Calculations on monoclinic YNbSe₄ (space group C2/c, No. 15) (+2% biaxial strain in the (010) plane) with DFT-LDA yield a calculated band gap of 0.00 eV.
With HSE06 hybrid DFT, we obtain for Hf3PbO8 (space group Immm) (-1% biaxial strain in the (001) plane) a calculated band gap of 3.15 eV.
With HSE06+D3, we obtain for tetragonal GaPSe₄ (space group P-42c, No. 112) a calculated band gap of 2.53 eV.
With HSE06 hybrid DFT, we obtain for orthorhombic silicon disulfide (SiS₂) (space group Pna2₁, No. 33) a calculated band gap of 4.18 eV.
Calculations on AlB2-type magnesium diboride (space group P6/mmm, No. 191) with HSE06 hybrid DFT yield a calculated band gap of 0.00 eV. When it is measured, the band gap is 0 eV (a metal, no gap).
With DFT (PBEsol), we obtain for trigonal Sc₃InGa₂N₆ (space group P3m1, No. 156) (on the lattice of Sc3InAl2N6) a calculated band gap of 0.46 eV.
With HSE06 hybrid DFT, we obtain for trigonal Pb₂Zn₂S₃Te (space group P3m1, No. 156) a calculated band gap of 1.18 eV.
Calculations on smithsonite (zinc carbonate) (-2% biaxial strain in the (11-20) plane) with HSE06 hybrid DFT yield a calculated band gap of 5.81 eV.
Calculations on half-Heusler CoNbSb (on the lattice of CoZnSb) with HSE06 hybrid DFT yield a calculated band gap of 0.00 eV.
Calculations on tetragonal Sr₂ScSbO₆ (space group I4/m, No. 87) with r2SCAN+rVV10 yield a calculated band gap of 4.55 eV.
Calculations on rhombohedral In₂Ga₃As₂Sb₃ (space group R3m, No. 160) (-1% biaxial strain in the (10-10) plane) with AM05 yield a calculated band gap of 0.00 eV.
Calculations on tetragonal PbSnSe₂ (space group P4/mmm, No. 123) (-1.6% biaxial strain in the (001) plane) with sX-LDA yield a calculated band gap of 0.00 eV.
With B3LYP, we obtain for ZrP2O6F2 (space group P-3m1) a calculated band gap of 6.32 eV.
Calculations on cubic TaWNbRu (space group F-43m, No. 216) with DFT-LDA yield a calculated band gap of 0.00 eV.
With rev-vdW-DF2, we obtain for rhombohedral ordered Ba₀.₂₅Ca₀.₇₅Sn₂ (space group R32, No. 155) a calculated band gap of 0.00 eV.
With DFT (PBEsol), we obtain for ZrSi3C4 (space group P-4m2) (on the lattice of TiSi3C4) a calculated band gap of 0.36 eV.